Computed values

## Zn_In point defect close to the interface of amorphous HfO2 on amorphous In2O3, 3.1 Å into the amorphous In2O3 from interface 1
HISS results
remark: one site in one model; the glass itself may hold the carrier; includes a wider rearrangement of the stack; involves a charge at which the stack's own anions bond to each other; the same calculation in HSE06 missed its lab check
(+2/+1) charge transition level above the VBM of amorphous In2O3: 0.88 eV